Computed values

At the DFT-PBEsol level, Rb2KTa2NbO9 [P3m1, No. 156] shows a single-crystal elastic constant C44 of 33.04 GPa, a highest zone-center phonon frequency of the computed cell of 860.2 cm^-1, a mixing energy relative to Rb2KNb3O9 and Rb2KTa3O9 in the P3m1 structure of 2.191 meV/atom, a polycrystalline Poisson's ratio ν (Hill average) of 0.367, a longitudinal sound velocity vl (polycrystalline) of 5.315 km s⁻¹ and a transverse wave speed cT in a polycrystalline solid of 2.435 km s⁻¹.

At the DFT (r2SCAN) level, a neutral vacant phosphorus site in ZrMnFeP2 [I-4m2, No. 119] (periodic cell with 25 atoms) shows an average DOS within approximately ±0.4 eV of the Fermi level of 0.600 states/eV per atom, a spin polarization near EF of -6.93 %, a total magnetic moment per cell of 5.919 Bohr magnetons and a maximum atom-resolved spin moment of 2.574 Bohr magnetons.

According to DFT (LDA), the (11-20) surface of AlNbCN [P3m1] (8.1 Å film) (remark: doubtful: it includes the strain energy of another functional's geometry) has a surface energy σ of 1.88 J m-2.

According to rVV10, a 2D slab of Te2SeO7 [Pmn21, No. 31] (1-layer) has a me* of 1.49 m_0.

According to DFT (r2SCAN), Si substituting for Ge in Ag2GeTe3 [Cc] (1 in 6) has a unit-cell edge length a of 7.600 Å, a b-axis length of 13.54 Å, a lattice parameter c of 7.602 Å, a doped-site bond distance d_avg, averaged over the 4 nearest neighbours of 2.556 Å and a change in cell volume per atom of -0.531 %.

According to DFT (r2SCAN), the (001) surface of ZrInSn [Cmcm] (6.2 Å film) has an average DOS within approximately ±0.2 eV of the Fermi level of 0.670 states/eV per atom.

According to DFT (r2SCAN), the LaY4As5 (110) surface [C2/m, No. 12] (t_film = 7.8 Å) has an average nearest-neighbor distance ⟨dNN⟩ of 2.741 Å, a separation of the film's two opposite outermost atomic planes of 7.071 Å and a minimum nearest-neighbour distance of 2.611 Å.

At the DFT (r2SCAN) level, germanium-site antimony in cubic antiperovskite Ca3GeO (substituted fraction x = 1/8) (remark: doubtful) shows a substitution energy of -0.81 eV.

At the PET-OMat-S (machine-learned potential) level, antifluorite K2ReBr6 (remark: not the ground state) shows a G_VRH of 4.62 GPa, an E_Hill of 12.21 GPa, a single-crystal elastic constant C11 of 15.85 GPa, a single-crystal elastic constant C12 of 9.07 GPa, a single-crystal elastic constant C44 of 5.69 GPa and a polycrystalline Poisson's ratio ν (Hill average) of 0.320.

At the DFT (r2SCAN) level, BaYCo4P4 [P4/mmm, No. 123] shows an average volume per atom of 15.5 Å³ per atom.

At the hybrid DFT (HSE06) level, the Co3Pt4Ni (100) surface [I4/mmm, No. 139] (t_film = 5.7 Å) shows a work function φ of 4.83 eV.

According to PET-MAD-S 1.6 (machine-learned potential), the Fr4TlBr5 (110) surface [I4, No. 79] (t_film = 16.0 Å) has a surface energy σ of 0.14 J m-2.

At the BLYP level, the Au2CuZn4 (0001) surface [R-3m, No. 166] (t_film = 6.8 Å) shows a work function φ of 3.87 eV.

At the hybrid DFT (HSE06) level, the Hf2ZrN (100) surface [Cmmm, No. 65] (t_film = 9.6 Å) shows a theoretical band gap of 0.00 eV.

At the BEEF-vdW level, a neutral vacant tellurium site (site 3 of 3) in ordered InTe0.375Se0.5S0.125 [P3m1, No. 156] (48 atoms per supercell, pure elements as reference) (remark: doubtful: it includes the strain energy of another functional's geometry) shows a formation enthalpy of 1.00 eV.

At the DFT (r2SCAN) level, the Ti2CuAl4 (11-20) surface [R3m, No. 160] (t_film = 7.0 Å) shows a work function φ of 3.82 eV.